Calculated properties

Within PET-MAD-S 1.6 (machine-learned potential), Ag2AlF5 [Immm, no. 71] is found to have a formation energy of -2.56 eV/atom.
Within PET-OMat-S (machine-learned potential), Fe7GaN2 [P4/mmm, no. 123] is found to have a lowest optical phonon at the zone centre (negative if imaginary) of 86.22 cm⁻¹.